Calculated properties

Formula  Functional  Zr-C distance in the transition state (breaking bond) [Å]  Magnitude of the transition state's imaginary frequency (rigid slab) [cm-1]  Net Bader charge on the adsorbate in the transition state [e]  Zero-point correction to the forward barrier [eV]
reaction Zr(CH3O)(MeCp)(CH3)* → Zr(CH3O)(MeCp)* + CH3* on Al-terminated D023-ZrAl3(110)  rev-vdW-DF2  3.07  47  -0.61  -0.01